Computed values

CuSe in Fm-3m by PBE+D3(BJ) => energy of formation -0.07 eV/atom; vs measured: CuSe (P63/mmc): formation enthalpy -39.5 kJ/mol (298 K)
rhombohedral B2NP in R-3m, No. 166 by BLYP => energy of formation 1.26 eV/atom
orthorhombic ordered SrHf0.5Ti0.5O3 in Pmm2, No. 25 by SevenNet-l3i5 (machine-learned potential) => energy of formation -3.25 eV/atom
MgZnO2 in Cm, Cm order with 50% unlike pairs by MACE-MPA-0 (machine-learned potential) => energy of formation -2.17 eV/atom
Pb2Si3C4Ge in R3m by rev-vdW-DF2 => energy of formation 0.46 eV/atom
monoclinic ordered NiSi0.75Ge0.25 in Pm, No. 6 by PET-OMat-S (machine-learned potential) => energy of formation -0.42 eV/atom
orthorhombic ScCoB4 in Pbam, No. 55 by PBE => energy of formation -0.64 eV/atom
trigonal Al2BN3 in P3m1, No. 156 by PET-OMat-S (machine-learned potential) => energy of formation -1.10 eV/atom
cubic NiFe2 in Fm-3m, No. 225 by PBE => energy of formation 0.46 eV/atom
Mn3SnAs in R-3m by PBE (remark: not the ground state) => energy of formation 0.29 eV/atom
tetragonal SnSi4C3Ge2 in I-4m2, No. 119 by MACE-MPA-0 (machine-learned potential) (remark: doubtful: it relaxed to a cell whose proportions differ from the given one's by over 8%) => energy of formation 0.30 eV/atom
Sr2HfSnN4 in C2/m by revPBE => energy of formation -0.88 eV/atom
orthorhombic TaIrO4 in Cmmm, No. 65 by RPBE (remark: doubtful: it includes the strain energy of another functional's geometry) => energy of formation -1.59 eV/atom
SrCaNb2O6 in Fm-3m by r2SCAN => energy of formation -3.03 eV/atom
rhombohedral Ag2FCl in R-3m, No. 166 by PBE => energy of formation -0.68 eV/atom
TaNbN2 in P4/mmm by PBEsol => energy of formation -1.15 eV/atom
orthorhombic NbWCN in Pmm2, No. 25 by MS2 (remark: doubtful: it includes the strain energy of another functional's geometry) => energy of formation -0.62 eV/atom
Ti4Pt3RuSi8 in Pm by optB88-vdW (remark: doubtful: it includes the strain energy of another functional's geometry) => energy of formation -0.43 eV/atom
trigonal IrCo2Si6 in P-3m1, No. 164 by PBE (remark: doubtful: it includes the strain energy of another functional's geometry) => energy of formation -0.44 eV/atom
Li2MgSi2O6 in R-3 by rSCAN (remark: doubtful: it includes the strain energy of another functional's geometry) => energy of formation -2.62 eV/atom
WTiS2Se2 in P-6m2 by PBE (remark: doubtful: it includes the strain energy of another functional's geometry) => energy of formation -0.89 eV/atom
trigonal Ge5Sn in P3m1, No. 156 by LDA (remark: doubtful: it includes the strain energy of another functional's geometry) => energy of formation 0.04 eV/atom
tetragonal LaNi2Si2 in I4/mmm, No. 139 by PBEsol => energy of formation -0.82 eV/atom
Na2PdI6 in I4/mmm by r2SCAN => energy of formation -0.79 eV/atom